Formula & Space group & Case & Theory & Remark & Result \\
\hline
orthorhombic B$_2$MoNb & Amm2, orthorhombic & tantalum dopant on a niobium site, 1 in 7 & DFT-LDA & doubtful: it includes the strain energy of another functional's geometry & ΔE$_{sub}$ -0.08 eV \\
Rh2CuAl & Fm-3m & (110) surface, 4.2 Å film & r2SCAN meta-GGA & doubtful & DOS near E$_F$ (about ±0.2 eV) 1.009 states/eV per atom \\
monoclinic As$_2$Cr & C2/m, monoclinic & - & HSE06 hybrid DFT & - & calculated E$_{gap}$ 0.00 eV \\
Ta$_8$Zn & - & film, in (110) orientation,, about 14 Å thick, with Zr for the outermost Ta & HISS & - & DOS near E$_F$ (about ±0.2 eV) 0.897 states/eV per atom \\
orthorhombic Ag$_2$K$_2$Se$_4$Ti & C222, orthorhombic & neutral titanium on the silver site (site 2 of 2), 36-atom cell, from the pure elements & r2SCAN meta-GGA & - & E$_{form}$ -0.86 eV \\
Ca3LaY3Te8 & R-3m & W substituting for Y, 1 in 6 & r2SCAN+SOC & - & DOS near E$_F$ (about ±0.4 eV) 0.352 states/eV per atom \\
tetragonal Ga$_2$NY$_4$ & I4/mmm, tetragonal & (001)-oriented surface, 22.3 Å film & r2SCAN meta-GGA & - & surface energy σ 0.77 J/m² \\
TiMo2 & Fd-3m & - & DFT (PBEsol) & - & DOS near E$_F$ (about ±0.4 eV) 0.683 states/eV per atom \\
rhombohedral Cd$_3$O$_7$Zn$_4$ & R3m, rhombohedral & neutral cadmium vacancy (site 2 of 3), 42-atom cell & HSE06 hybrid DFT & doubtful & total spin moment per cell 2 μB \\
GaIn$_7$Se$_8$ & - & two-dimensional crystal & HSE06 hybrid DFT & doubtful & EA 4.09 eV \\
Fe4Co3Pd & I4/mmm & (100) surface, 9.6 Å film & PET-OMat-S (machine-learned potential) & - & surface energy σ 2.12 J/m² \\
RbBr2Cl & Cm & - & DFT (PBEsol) & without LO-TO splitting & highest phonon wavenumber at q = 0 (without LO–TO splitting) 224 cm⁻¹ \\
tetragonal Au$_2$NiZn$_3$ & P4/mmm, tetragonal & (101)-oriented surface, 8.6 Å film & HSE06 hybrid DFT & doubtful: it includes the strain energy of another functional's geometry & surface energy σ 1.18 J/m² \\
cubic MgRh$_2$ & Fd-3m, cubic & lead dopant on a magnesium site, 12.5% Pb & optB88-vdW & - & DOS near E$_F$ (about ±0.4 eV) 1.089 states/eV per atom \\
monoclinic Pb$_8$S$_4$Se$_3$Te & Pm, monoclinic & - & r2SCAN meta-GGA & - & average nearest-neighbor distance around Te (CN = 6) 3.153 Å; average nearest-neighbor distance around S (CN = 6) 3.034 Å \\
CsCl-type AlNi & - & - & TASK & - & DOS near E$_F$ (about ±0.4 eV) 0.400 states/eV per atom \\